Simulation summary

We ran r2SCAN on TbMn4Al8 in No. 139 and found that its rigidity modulus is 83 GPa and its Young's modulus E is 193 GPa.
When AgTe3 in Im-3m is calculated with r2SCAN+rVV10, the rigidity modulus is 24 GPa and the Young's modulus E is 64 GPa.